First-principles data

r²SCAN+rVV10 gives Y8SiAs3Te4 (R-3m) an absorption of a small sphere in water (400 to 700 nm) of 12 μm²/μm³ and an absorption of a small sphere in water (700 to 1350 nm) of 12 μm²/μm³. DFT (r2SCAN) predicts that EuGa2Sb2O7 (R32) has a mean Bader charge (Eu) of 1.75 e, a mean Bader charge (Ga) of 1.93 e, a mean Bader charge (Sb) of 1.84 e and a mean Bader charge (O) of -1.33 e. DFT (r2SCAN) predicts that Y6CS5 (C2/m) (remark: metallic, and in good metals electrons carry most of the heat) has a bulk over shear modulus of 1.54, a longitudinal sound speed of 6.19 km/s, a transverse sound speed of 3.65 km/s, a mean sound speed of 4.05 km/s, a Debye temperature of 440 K and a minimum lattice thermal conductivity of 1.0 W/(m K). DFT (r2SCAN) predicts that Ba4ScRu3O12 (R-3m) has a gap slope with pressure of -2.2 meV/GPa, a calculated gap slope with log volume of 0.27 eV, a calculated least direct gap slope with log volume of 0.27 eV, a log moment slope with log volume of 0.76 and a hydrostatic bulk modulus of 124 GPa. DFT (r2SCAN) gives TiGaAl (I41/amd) a bulk modulus of 117 GPa. hybrid DFT (HSE06) gives Na2InAlTe4 (I-4) a calculated least direct gap of 2.54 eV, a calculated band gap with spin-orbit coupling of 2.34 eV and a calculated least direct gap with spin-orbit coupling of 2.34 eV. DFT (r2SCAN) predicts that LiNpSeS (R3m) has a mean Bader basin volume (Li) of 4.1 Å³, a mean Bader basin volume (Np) of 21.3 Å³, a mean Bader basin volume (Se) of 35.5 Å³ and a mean Bader basin volume (S) of 32.0 Å³. DFT (r2SCAN) gives Sc4AuZnC2 (P-6m2) a resistivity times mean free path along worst axis of 64.5 ×10⁻¹⁶ Ω m² and a spin polarisation of current of -24 %. DFT (r2SCAN) gives Sc2CoNiAl (Imm2) a permittivity at 633 nm (ε1) of 0.40 and a permittivity at 633 nm (ε2) of 23. r²SCAN+rVV10 gives Ba2As (I4/mmm) a field gradient Vzz (As) of -3.31 ×10²¹ V/m², a field gradient's asymmetry (As) of 0.00, a quadrupole coupling size (As) of 24.9 MHz and a highest NQR line (As) of 12.4 MHz. r²SCAN + SOC gives RbLiHgBr4 (P21/m) a valence spin splitting of 0.00 meV, a valence spin splitting coefficient α of 0.00 eV Å, a conduction spin splitting of 0.00 meV and a conduction spin splitting coefficient α of 0.00 eV Å. r²SCAN+rVV10 predicts that CaMgBi3 (Pbcm) has an electrons per atom (filled shells, Bi 6s) of 1.9, a band centre from the Fermi level (filled shells, Bi 6s) of -10.85 eV, an electrons per atom (filled shells, Bi 6p) of 3.8 and a band centre from the Fermi level (filled shells, Bi 6p) of -2.44 eV. r²SCAN+U+rVV10 predicts that MnTcBr6 (P-31m) has a hole mass (in the ab plane) of 3.1 m_e and a hole mass (along c) of 3.5 m_e. r²SCAN + SOC predicts that Ag3InHfTe4 (P-43m) has a valence spin splitting of 5 meV, a conduction spin splitting of 45 meV and a conduction spin splitting coefficient α of 0.58 eV Å. DFT (r2SCAN) gives Ca2Pt2ZnSn3 (Cm) a states at Fermi level with spin-orbit coupling of 0.30 per eV per atom. DFT (r2SCAN) gives Sr2Mg6Au3 (P-62m) a states at the Fermi level per eV per atom of its element (Sr 4d) of 0.76 and a states at the Fermi level per eV per atom of its element (Au 5d) of 0.039. DFT (r2SCAN) predicts that BaCaAg3 (Cmcm) has an absorption of a small sphere in water (400 to 700 nm) of 41 μm²/μm³ and an absorption of a small sphere in water (700 to 1350 nm) of 6.4 μm²/μm³. DFT (r2SCAN) gives HfNiRhAu (Pmmm) a nearest neighbours (Hf–Rh) of 2.70 Å and a nearest neighbours (Ni–Au) of 2.70 Å. hybrid DFT (HSE06) gives KSr2IrH8 (P-3m1) a calculated least direct gap of 3.98 eV, a calculated band gap with spin-orbit coupling of 2.91 eV and a calculated least direct gap with spin-orbit coupling of 4.00 eV. r²SCAN+U predicts that Pb2PtPuO6 (C2/m) has an electrons per atom (filled shells, Pu 6d) of 1.5, a band centre from the Fermi level (filled shells, Pu 6d) of -4.99 eV, an electrons per atom (filled shells, Pu 5f) of 4.9, a band centre from the Fermi level (filled shells, Pu 5f) of -2.05 eV, an electrons per atom (filled shells, O 2p) of 4.7 and a band centre from the Fermi level (filled shells, O 2p) of -3.73 eV. r²SCAN+rVV10 gives RbMgPdCl6 (C2) a volume of 28.1 Å³ per atom. r²SCAN+U gives KNaMoF6 (P-31c) a field gradient Vzz (F) of 7.47 ×10²¹ V/m² and a field gradient's asymmetry (F) of 0.47. r²SCAN+rVV10 predicts that CsRbSnCl4 (I4mm) has a mean Bader basin volume (Cs) of 40.8 Å³, a mean Bader basin volume (Rb) of 30.8 Å³, a mean Bader basin volume (Sn) of 20.6 Å³ and a mean Bader basin volume (Cl) of 36.3 Å³. DFT (r2SCAN) predicts that MgAgAu6 (P-6m2) has an interband ε2 (3 eV) of 5.9 and an interband ε2 (5 eV) of 4.3.